First-principles data

| compound | case | method | remark | result |
|---|---|---|---|---|
| the aqueous equilibrium [Sn(SO4)(H2O)3] + SO4²⁻ ⇌ [Sn(SO4)2]²⁻ + 3 H2O | ligand, in any protonation state: sulfate | PBE0-D3(BJ)/SMD//B3LYP-D4 with no outer waters | the same calculation in ωB97M-V/SMD missed its lab check; the method's mean absolute error on like measurements is 10.0 log units | log10 of the complex formation constant at 25 °C 9.1 |
| the aqueous equilibrium [VO(H2O)5]²⁺ + SO4²⁻ ⇌ [VO(SO4)(H2O)4] + H2O | ligand, in any protonation state: sulfate | LC-ωPBE-D3(BJ)/SMD//B3LYP-D4 with no outer waters | the same calculation in ωB97M-V/SMD missed its lab check; the method's mean absolute error on like measurements is 10.4 log units | log10 of the complex formation constant at 25 °C 14.7 |
| the aqueous equilibrium [Pt(C3H2O4)(H2O)2] + C3H2O4²⁻ ⇌ [Pt(C3H2O4)2]²⁻ + 2 H2O | ligand, in any protonation state: malonate | r2SCAN-D4/SMD//B3LYP-D4 with no outer waters | the same calculation in ωB97M-V/SMD missed its lab check; the method's mean absolute error on like measurements is 10.1 log units; a structure keeps a stray imaginary mode | log10 of the complex formation constant at 25 °C 19.2 |
| aqueous equilibrium [Ce(H2O)9]⁴⁺ + C10H12N2O8⁴⁻ ⇌ [Ce(C10H12N2O8)(H2O)2] + 7 H2O | ligand, in any protonation state: ethylenediaminetetraacetate | ωB97M-V/SMD//B3LYP-D4 with 12 explicit outer waters | this method missed its lab check; the method's mean absolute error on like measurements is 2.5 log units | log10 of the complex formation constant at 25 °C 46.0; ΔrG° at 25 °C -262.6 kJ mol⁻¹ |
| the aqueous equilibrium [Ir(H2O)6]³⁺ + C2H8N2 ⇌ [Ir(C2H8N2)(H2O)4]³⁺ + 2 H2O | ligand, in any protonation state: ethylenediamine | LC-ωPBE-D3(BJ)/SMD//B3LYP-D4 with no outer waters | the same calculation in ωB97M-V/SMD missed its lab check; the method's mean absolute error on like measurements is 10.4 log units | log10 of the complex formation constant at 25 °C 36.9 |
| complexation equilibrium [Pb(C₂H₄NO₂)(H₂O)₃]⁺ + C₂H₄NO₂⁻ ⇄ [Pb(C₂H₄NO₂)₂] + 3 H₂O in water | ligand, in any protonation state: glycinate | ωB97M-V/SMD//B3LYP-D4 with 12 explicit outer waters | this method missed its lab check; the method's mean absolute error on like measurements is 2.5 log units | log10 of the complex formation constant at 25 °C 2.6; ΔrG° at 25 °C -14.7 kJ mol⁻¹ |
| substitution of NH₃ for H₂O in aqueous [Sn(H₂O)₅]²⁺ to form [Sn(NH₃)(H₂O)₄]²⁺ | - | r2SCAN-D4/SMD//B3LYP-D4 with 12 explicit outer waters | the same calculation in ωB97M-V/SMD missed its lab check; the method's mean absolute error on like measurements is 2.9 log units | log10 of the complex formation constant at 25 °C 1.8 |
| aqueous conversion of [Au(C₂H₃N₃)(H₂O)]⁺ and C₂H₃N₃ into [Au(C₂H₃N₃)₂]⁺ and H₂O | ligand, in any protonation state: 1,2,4-triazole | PBE0-D3(BJ)/SMD//B3LYP-D4 with 12 explicit outer waters | the same calculation in ωB97M-V/SMD missed its lab check; the method's mean absolute error on like measurements is 3.3 log units | log10 of the complex formation constant at 25 °C 7.5 |
| aqueous equilibrium [Ce(H2O)8]³⁺ + C4H2O4²⁻ ⇌ [Ce(C4H2O4)(H2O)8]⁺ | ligand, in any protonation state: maleate | PBE0-D3(BJ)/SMD//B3LYP-D4 with no outer waters | the same calculation in ωB97M-V/SMD missed its lab check; the method's mean absolute error on like measurements is 10.0 log units | log10 of the complex formation constant at 25 °C 11.0 |
| [GeCl(H₂O)₂]⁺ + Cl⁻ ⇌ [GeCl₂(H₂O)] + H₂O in water | - | ωB97M-V/C-PCM//B3LYP-D4 with no outer waters | the same calculation in ωB97M-V/SMD missed its lab check | log10 of the complex formation constant at 25 °C 11.4 |
| binding of the C₆H₅O₃⁻ anion to [Cu(H₂O)₆]²⁺ yielding [Cu(C₆H₅O₃)(H₂O)₄]⁺ + 2 H₂O in water | ligand, in any protonation state: maltolate | ωB97M-V/C-PCM//B3LYP-D4 with no outer waters | the same calculation in ωB97M-V/SMD missed its lab check | log10 of the complex formation constant at 25 °C 25.8 |
| reaction [Cr(H₂PO₄)(H₂O)₅]²⁺ + H₂PO₄⁻ ⇌ [Cr(H₂PO₄)₂(H₂O)₄]⁺ + H₂O in aqueous solution | ligand, in any protonation state: phosphate | ωB97M-V/SMD//B3LYP-D4 with 12 explicit outer waters | this method missed its lab check; the method's mean absolute error on like measurements is 2.5 log units | log10 of the complex formation constant at 25 °C 2.1; ΔrG° at 25 °C -12.3 kJ mol⁻¹ |